* SrZn2Ge2 (strontium zinc germanide) (space group No. 139), (1 0 3) face, Zn-terminated, with Ge beneath: DFT (r2SCAN) surface energy 0.6 J/m2
* ordered SrTe0.75S0.25(1 0 -1) slab (space group No. 13), Sr-terminated, with Sr2Te3S beneath: r²SCAN+rVV10 surface energy 0.4 J/m2
* Nb2CP (space group P63/mmc), (0001) surface, ending in half a plane of P over Nb: DFT (r2SCAN) surface energy 2.2 J/m2
* Mn3Co4Ga (space group I4/mmm), (101) surface, ending in half a plane of Ga over Co: DFT (r2SCAN) surface energy 2.5 J/m2
* YB2C(0 1 0) slab (space group No. 55), B-terminated, with B and C beneath: DFT (r2SCAN) surface energy 2.4 J/m2
* stibnite Sb2S3(2 0 1) slab, S-terminated, with 2 Sb beneath: r²SCAN+rVV10 surface energy 0.3 J/m2
* SrCaCu2As2 (space group P-3m1), (10-11) surface, ending in half a plane of Ca over Cu: DFT (r2SCAN) surface energy 0.9 J/m2
* CrAsS4(3 1 -3) slab (space group No. 12), terminated by S (out of CrAsS4), with CrAsS3 (out of CrAsS4) and CrAsS4 beneath: r²SCAN+rVV10 surface energy 0.4 J/m2
* Eu(ClO4)3(10-10) slab (space group No. 176), terminated by a half-occupied layer of O, with a half-occupied layer of O and Cl beneath: DFT (r2SCAN) surface energy 0.1 J/m2
* D019 YAl3 (space group P63/mmc), (10-11) surface, ending in 2 Al over Y: DFT (r2SCAN) surface energy 1.4 J/m2
* Ca-Ag-In compound Ca3Ag2In4 (space group No. 12), (2 0 -1) face, terminated by a half-occupied layer of Ca, with Ag beneath: DFT (r2SCAN) surface energy 0.8 J/m2
* Sr2Bi3 (space group Pnna), (110) surface, ending in Bi over Bi and Bi: r²SCAN+rVV10 surface energy 0.5 J/m2
* BaMg2(BO3)2(0 0 1) slab (space group No. 2), terminated by a half-occupied layer of Ba, with O beneath: DFT (r2SCAN) surface energy 0.6 J/m2
* Ta3W (space group Cmmm), (111) surface, ending in half a plane of W over Ta: DFT (r2SCAN) surface energy 3.0 J/m2
* Li3NbO4 (space group P2/c), (10-1) surface, ending in Li3NbO4 over Li3NbO4: DFT (r2SCAN) surface energy 0.9 J/m2
* ZnVO3 (zinc vanadium oxide) (space group No. 2), (0 1 -2) face, terminated by 2 O, with ZnV, 2 O and VO2 beneath: DFT (r2SCAN) surface energy 1.1 J/m2
* Sr2CaBN3 (space group P4/mmm), (110) surface, ending in Sr2CaBN3 over Sr2CaBN3: DFT (r2SCAN) surface energy 0.6 J/m2
* CuGa3P2Se2(0 0 1) slab (space group No. 115), terminated by a half-occupied layer of Cu, with Se beneath: DFT (r2SCAN) surface energy 0.4 J/m2
* Mn-Ir compound MnIr4 (space group No. 87), (1 2 1) face, MnIr4-terminated, with MnIr4 beneath: DFT (r2SCAN) surface energy 2.3 J/m2
* Mg2Au (space group Pnma), (001) surface, ending in Mg over Au: DFT (r2SCAN) surface energy 1.0 J/m2
* RuSbAs(1 0 0) slab (space group No. 31), terminated by a half-occupied layer of RuSbAs, with RuSbAs beneath: DFT (r2SCAN) surface energy 1.3 J/m2
* MgInBr3 (magnesium indium bromide) (space group No. 62), (1 0 1) face, Br-terminated, with In beneath: r²SCAN+rVV10 surface energy 0.2 J/m2
* LaScCu2Si2 (lanthanum scandium copper silicide) (space group No. 164), (0001) face, terminated by a half-occupied layer of La, with Si beneath: DFT (r2SCAN) surface energy 1.5 J/m2
* ZrTa2N (zirconium tantalum nitride) (space group No. 129), (1 0 0) face, ZrTa2N-terminated, with ZrTa2N beneath: DFT (r2SCAN) surface energy 2.6 J/m2
* ordered W0.75Mo0.25(1 0 1) slab (space group No. 71), terminated by a half-occupied layer of Mo, with W beneath: DFT (r2SCAN) surface energy 3.9 J/m2
* Al7C3N3(10-10) slab (space group No. 186), Al4CN2-terminated, with Al6C4N2 beneath: DFT (r2SCAN) surface energy 1.6 J/m2
* Ta3GeN(1 0 0) slab (space group No. 63), Ta3GeN-terminated, with Ta3GeN beneath: DFT (r2SCAN) surface energy 2.4 J/m2
* Au-Al-Sn compound Au2Al2Sn (space group No. 194), (0001) face, terminated by a half-occupied layer of Sn, with Au beneath: DFT (r2SCAN) surface energy 0.9 J/m2
* BaNi2Ge2 (barium nickel germanide) (space group No. 139), (1 1 0) face, terminated by a half-occupied layer of BaGe2, with 2 Ni beneath: DFT (r2SCAN) surface energy 1.1 J/m2
* Zr3CN2(10-11) slab (space group No. 164), terminated by a half-occupied layer of Zr, with N, Zr and C beneath: DFT (r2SCAN) surface energy 2.2 J/m2
* Ag2AlF6 (silver aluminum fluoride) (space group No. 14), (0 1 1) face, F-terminated, with AgF, F and AgF2 beneath: DFT (r2SCAN) surface energy 0.2 J/m2
* tetragonal MgF2(1 0 0) slab, F-terminated, with Mg beneath: DFT (r2SCAN) surface energy 0.9 J/m2